## a free-standing (011) film of 12 cation layers cut from non-polar orthorhombic (Pbcn) HfO2, indexed on a 4.9 × 5.7 × 5.2 Å cell, bare
r²SCAN+rVV10 results
remark: not checked against measurements
surface formation energy (mean of both faces): 2.06 J/m^2
ΔE_tot w.r.t. the bulk P21/c phase: 526.9 meV per cation
bulk energy of the parent phase with respect to monoclinic P21/c bulk: 120.4 meV per cation
absolute vacuum-level difference between the two surfaces: 0.00 eV

## free-standing ZrO2 slab (parent phase: tetragonal P42/nmc, orientation: (100), cation layers: 8), orientation given for a 3.6 × 3.6 × 5.2 Å bulk cell, each surface with 1 NH in place of 1 O per 37 Å²
HSE06 on r²SCAN+rVV10 geometries results
remark: not checked against measurements; it may have no barrier to the lower form; only metastable
surface formation energy (mean of both faces, relative to the crystal and free NH3 and H2O at 0 K): 1.87 J/m^2
ΔE vs. bulk m-phase (P21/c) and free NH3 and H2O at 0 K: 641.0 meV per cation

## freestanding Hf0.5Zr0.5O2 membrane with (111) faces and 10 cation layers, derived from the monoclinic P21/c polymorph, alternately stacked hafnium and zirconium planes, uncoated
r²SCAN+rVV10 results
remark: not checked against measurements
surface formation energy (mean of both faces): 1.64 J/m^2
ΔE_tot w.r.t. the bulk P21/c phase: 251.3 meV per cation
absolute vacuum-level difference between the two surfaces: 0.05 eV